monoclinic Li3PmTm2Te6 in C2/m
functional: r²SCAN+rVV10
me* along a: 0.36 mₑ
effective mass of electrons along the crystallographic b axis: 0.37 mₑ
electron effective mass perpendicular to the ab plane: 0.49 mₑ

cubic Ca3Mg2Ag6 in Im-3m
functional: r2SCAN
absolute value of the nuclear quadrupole coupling constant of magnesium: 8.04 MHz
highest zero-field quadrupole resonance frequency of the Mg nuclei: 2.41 MHz
Vzz(Ag): 7.19 ×10²¹ V/m²
ηQ(Ag): 0.71

BaY2Ge3O10 in P21/m
functional: r2SCAN
volume per atom: 14.6 Å3/atom

rhombohedral BaLa(BO3)2 in R-3
functional: r2SCAN
volume-normalised absorption cross-section of a small spherical particle in water over 400–700 nm: 2.0 μm²/μm³
volume-normalised absorption cross-section of a small spherical particle in water over 700–1350 nm: 9.7 μm²/μm³

hexagonal Y2Rh3Ge in P63/mmc
functional: r2SCAN
avg. Im ε_inter for λ from 800 to 2500 nm: 40

monoclinic RbP2Po in P21/m
functional: r²SCAN+rVV10
occupation n_4p per Rb atom: 6.0
occupied Rb 4p band center relative to the valence band maximum: -11.12 eV
occupation n_3p per P atom: 3.4
occupied P 3p band center relative to the valence band maximum: -4.06 eV
occupation n_6p per Po atom: 4.6
occupied Po 6p band center relative to the valence band maximum: -1.28 eV

monoclinic TiPd3Zn in C2/m
functional: r2SCAN
avg. Bader vol. (Ti): 9.9 Å³
avg. Bader vol. (Pd): 17.2 Å³
avg. Bader vol. (Zn): 11.7 Å³

hexagonal Zr3RhIrAuZn3 in P-6
functional: r2SCAN
stiffness matrix element C11: 233 GPa
stiffness matrix element C12: 115 GPa
stiffness matrix element C13: 128 GPa
stiffness matrix element C33: 166 GPa
stiffness matrix element C44: 70.4 GPa

monoclinic ZnInCl5 in C2/c
functional: r²SCAN+rVV10
calculated direct gap Eg^dir: 3.03 eV

orthorhombic ordered BaTe0.5S0.5 in Pmmn
functional: HSE06
calculated direct gap Eg^dir: 2.36 eV
calculated E_gap with SO coupling: 2.11 eV
calculated Eg^dir (with SOC): 2.15 eV

monoclinic LiLaSiO4 in P21/c
functional: r2SCAN
Vzz(Li): -0.20 ×10²¹ V/m²
ηQ(Li): 0.46
absolute value of the nuclear quadrupole coupling constant of lithium: 0.198 MHz
highest zero-field quadrupole resonance frequency of the Li nuclei: 0.102 MHz
Vzz(La): 7.59 ×10²¹ V/m²
ηQ(La): 0.23

monoclinic C17H19NO2S in Cc
functional: r²SCAN+rVV10
electron DOS mass mde: 11 mₑ
effective DOS Nc (T = 300 K): 9.3e+20 cm^-3
energy separation to the next conduction band: 0.00 eV
valence-band density-of-states effective mass: 19 mₑ
effective density of states in the valence band at 300 K: 2e+21 cm^-3
energy separation between the two highest valence bands: 0.00 eV